Computed values

| Formula | Case | Method | Remark | Shortest bond length Ru-Ru [Å] | Longest bond length Ru-Ru [Å] | Bond length Ru-Ni (to the adsorbate) [Å] |
|---|---|---|---|---|---|---|
| bare Ru(0001) slab | surface Ru atom (bonded to 9 Ru, and to Ni of the adsorbate; level with the adsorbate-free surface's top heavy atom) beside the adsorbed product of the step Ni(CO)4 → Ni(CO)3* + CO*, surface coverage 0.99 nm⁻² | r2SCAN+rVV10 | the product may have lower forms | 2.56 | 2.82 | 2.41 |